Calculations on the complex formed by a Cd dopant on a Ga site and a Fe dopant on a Ga site in gallium mononitride (GaN) (charge-state-specific ground-state geometry) with HSE06 (remark: not checked against measurements) yield a ΔEf (q = 0) at a hydrostatic volume change ΔV/V0 = -1.5% of 155 meV, a ΔEf (q = 0) at a hydrostatic volume change ΔV/V0 = +1.5% of -152 meV, a strain-induced shift in formation energy under -2% in-plane biaxial strain on (001), charge state q = 0 of 232 meV, a strain-induced shift in formation energy under +2% in-plane biaxial strain on (001), charge state q = 0 of -280 meV, a formation energy at -1% strain under [100] uniaxial stress relative to the unstrained crystal, charge state 0, energetically most favourable orientation of 2 meV and a formation energy at +1% strain under [100] uniaxial stress relative to the unstrained crystal, charge state 0, energetically most favourable orientation of -68 meV.
With HSE06, we obtain for the complex formed by a N dopant on an O site and a Zn dopant on a Cu site in cuprite (red copper oxide) (charge-state-specific ground-state geometry) (remark: not checked against measurements) a ΔEf (q = 0) at a hydrostatic volume change ΔV/V0 = -1.5% of 12 meV, a ΔEf (q = 0) at a hydrostatic volume change ΔV/V0 = +1.5% of -11 meV, a formation energy shift for q = 0 under -2% in-plane biaxial strain on (001), energetically preferred orientation of 5 meV, a formation energy shift for q = 0 under +2% in-plane biaxial strain on (001), energetically preferred orientation of -4 meV, a formation energy at -1% strain under [110] uniaxial stress relative to the unstrained crystal, charge state 0, energetically most favourable orientation of -1 meV and a formation energy at +1% strain under [110] uniaxial stress relative to the unstrained crystal, charge state 0, energetically most favourable orientation of -2 meV.
Calculations on the complex formed by a F dopant on an O site and an In dopant on a Hf site in monoclinic hafnium(IV) oxide (charge-state-specific ground-state geometry) with HSE06 (remark: the supercell may bias an open shell's anisotropy; not checked against measurements) yield a ΔE^f (q = +1, EF = Ev, hydrostatic, ΔV/V0 = -1.5%) of 60 meV, a ΔE^f (q = +1, EF = Ev, hydrostatic, ΔV/V0 = +1.5%) of -80 meV, a change in defect formation energy at -2% biaxial strain in the (001) plane for charge state +1, with the Fermi level at the VBM of 30 meV, a change in defect formation energy at +2% biaxial strain in the (001) plane for charge state +1, with the Fermi level at the VBM of -113 meV, a change in defect formation energy at -1% strain under uniaxial stress along [100], charge state +1, Fermi level at the VBM of 4 meV and a change in defect formation energy at +1% strain under uniaxial stress along [100], charge state +1, Fermi level at the VBM of -12 meV.
With HSE06, we obtain for Sc on Ge's site in rutile GeO2 (space group P42/mnm) (in its lowest form at each charge) (remark: the supercell may bias an open shell's anisotropy; not checked against measurements) a ΔEf (q = 0) at a hydrostatic volume change ΔV/V0 = -1.5% of 227 meV, a ΔEf (q = 0) at a hydrostatic volume change ΔV/V0 = +1.5% of -219 meV, a strain-induced shift in formation energy under -2% in-plane biaxial strain on (001), charge state q = 0 of 355 meV, a strain-induced shift in formation energy under +2% in-plane biaxial strain on (001), charge state q = 0 of -283 meV, a ΔEf (q = 0) at -1% strain under uniaxial stress along [100] of 42 meV and a ΔEf (q = 0) at +1% strain under uniaxial stress along [100] of -45 meV.
Calculations on the complex formed by a B dopant on a Si site and a F dopant on an O site in orthorhombic disilicon dinitride oxide (Si2N2O) (space group Cmc2_1, orthorhombic) (charge-state-specific ground-state geometry) with HSE06 (remark: not checked against measurements) yield a ΔEf (q = 0) at a hydrostatic volume change ΔV/V0 = -1.5% of -36 meV, a ΔEf (q = 0) at a hydrostatic volume change ΔV/V0 = +1.5% of 36 meV, a strain-induced shift in formation energy under -2% in-plane biaxial strain on (001), charge state q = 0 of 44 meV, a strain-induced shift in formation energy under +2% in-plane biaxial strain on (001), charge state q = 0 of -94 meV, a ΔEf (q = 0) at -1% strain under uniaxial stress along [100] of 59 meV and a ΔEf (q = 0) at +1% strain under uniaxial stress along [100] of -70 meV.
With HSE06, we obtain for Ge on Zr's site next to La on Zr's site in monoclinic ZrO2 (space group P21/c) (in its lowest form at each charge) (remark: not checked against measurements) a ΔE^f (q = -1, EF = Ev, hydrostatic, ΔV/V0 = -1.5%) of 169 meV, a ΔE^f (q = -1, EF = Ev, hydrostatic, ΔV/V0 = +1.5%) of -160 meV, a change in defect formation energy at -2% biaxial strain in the (001) plane for charge state -1, with the Fermi level at the VBM of 125 meV, a change in defect formation energy at +2% biaxial strain in the (001) plane for charge state -1, with the Fermi level at the VBM of -166 meV, a change in defect formation energy at -1% strain under uniaxial stress along [100], charge state -1, Fermi level at the VBM of 80 meV and a change in defect formation energy at +1% strain under uniaxial stress along [100], charge state -1, Fermi level at the VBM of -83 meV.
With GGA-PBEsol, we obtain for a P substitutional in columbium (Nb) (remark: this method makes the host too soft in shear; this method missed its lab check) a change in defect formation energy at -1.5% volumetric strain under hydrostatic deformation of -122 meV, a change in defect formation energy at +1.5% volumetric strain under hydrostatic deformation of 116 meV, a change in defect formation energy at -2% biaxial strain in the (110) plane of -102 meV, a change in defect formation energy at +2% biaxial strain in the (110) plane of 68 meV, a strain-induced shift in formation energy, uniaxial stress along [100], ε = -1% of -31 meV and a strain-induced shift in formation energy, uniaxial stress along [100], ε = +1% of 18 meV.
With HSE06, we obtain for the complex formed by a B dopant on a Si site and a Mg dopant on a Si site in quartz (silicon(IV) oxide) (space group P3_221, trigonal) (charge-state-specific ground-state geometry) (remark: the supercell may bias an open shell's anisotropy; not checked against measurements) a ΔEf (q = 0) at a hydrostatic volume change ΔV/V0 = -1.5% of -3 meV, a ΔEf (q = 0) at a hydrostatic volume change ΔV/V0 = +1.5% of 6 meV, a strain-induced shift in formation energy under -2% in-plane biaxial strain on (001), charge state q = 0 of -3 meV, a strain-induced shift in formation energy under +2% in-plane biaxial strain on (001), charge state q = 0 of 8 meV, a formation energy at -1% strain under [100] uniaxial stress relative to the unstrained crystal, charge state 0, energetically most favourable orientation of -57 meV and a formation energy at +1% strain under [100] uniaxial stress relative to the unstrained crystal, charge state 0, energetically most favourable orientation of -46 meV.
With HSE06, we obtain for the complex formed by an In dopant on a Zn site and a missing O atom in zinc monoxide (ZnO) (charge-state-specific ground-state geometry) (remark: not checked against measurements) a ΔE^f (q = +1, EF = Ev, hydrostatic, ΔV/V0 = -1.5%) of 38 meV, a ΔE^f (q = +1, EF = Ev, hydrostatic, ΔV/V0 = +1.5%) of -52 meV, a change in defect formation energy at -2% biaxial strain in the (001) plane for charge state +1, with the Fermi level at the VBM of 56 meV, a change in defect formation energy at +2% biaxial strain in the (001) plane for charge state +1, with the Fermi level at the VBM of -98 meV, a ΔE_form (-1% strain, uniaxial stress ∥ [100], q = +1, EF at VBM, most stable orientation) of 25 meV and a ΔE_form (+1% strain, uniaxial stress ∥ [100], q = +1, EF at VBM, most stable orientation) of -2 meV.
With HSE06, we obtain for the complex formed by an As dopant on a Si site and a P dopant on a Si site in 4H-carborundum (charge-state-specific ground-state geometry) (remark: not checked against measurements) a ΔEf (q = 0) at a hydrostatic volume change ΔV/V0 = -1.5% of 116 meV, a ΔEf (q = 0) at a hydrostatic volume change ΔV/V0 = +1.5% of -117 meV, a strain-induced shift in formation energy under -2% in-plane biaxial strain on (001), charge state q = 0 of 225 meV, a strain-induced shift in formation energy under +2% in-plane biaxial strain on (001), charge state q = 0 of -372 meV, a formation energy at -1% strain under [100] uniaxial stress relative to the unstrained crystal, charge state 0, energetically most favourable orientation of -8 meV and a formation energy at +1% strain under [100] uniaxial stress relative to the unstrained crystal, charge state 0, energetically most favourable orientation of -108 meV.
Calculations on F on O's site next to N on O's site in rhombohedral LaAlO3 (space group R-3c) (in its lowest form at each charge) with HSE06 (remark: rough, as the host's stress is far from linear; not checked against measurements) yield a ΔEf (q = 0) at a hydrostatic volume change ΔV/V0 = -1.5% of 61 meV, a ΔEf (q = 0) at a hydrostatic volume change ΔV/V0 = +1.5% of -62 meV, a strain-induced shift in formation energy under +2% in-plane biaxial strain on (001), charge state q = 0 of -123 meV, a formation energy at -1% strain under [100] uniaxial stress relative to the unstrained crystal, charge state 0, energetically most favourable orientation of -37 meV and a formation energy at +1% strain under [100] uniaxial stress relative to the unstrained crystal, charge state 0, energetically most favourable orientation of -30 meV.
Calculations on the complex formed by a Te dopant on an As site and an interstitial H atom in gallium monoarsenide (GaAs) (charge-state-specific ground-state geometry) with HSE06 yield a ΔEf (q = 0) at a hydrostatic volume change ΔV/V0 = -1.5% of 103 meV, a ΔEf (q = 0) at a hydrostatic volume change ΔV/V0 = +1.5% of -101 meV, a formation energy shift for q = 0 under -2% in-plane biaxial strain on (001), energetically preferred orientation of 160 meV, a formation energy shift for q = 0 under +2% in-plane biaxial strain on (001), energetically preferred orientation of -153 meV, a formation energy at -1% strain under [110] uniaxial stress relative to the unstrained crystal, charge state 0, energetically most favourable orientation of 36 meV and a formation energy at +1% strain under [110] uniaxial stress relative to the unstrained crystal, charge state 0, energetically most favourable orientation of -41 meV.